Calculated properties

Co interstitial in a-Al<sub>2</sub>SiO<sub>5</sub> (ensemble mean over amorphous models, lowest-energy site in each) was studied in r2SCAN meta-GGA (remark: not checked against measurements; a learned potential made the glass; charge or spin leaves the guest in some cells; inside a band), where its E(+3/+2) - E<sub>VBM</sub> equals -0.48 eV.
Within DD-r²SCAN, interstitial Ga in zinc-blende GaP [F-43m] (net spin 0 μB at charge +1 and 1 μB at charge 0) (remark: one charge is never the lowest (negative U)) is found to have an E(+1/0) - E<sub>VBM</sub> of 2.06 eV and an E<sub>CBM</sub> - E(+1/0) of 0.30 eV.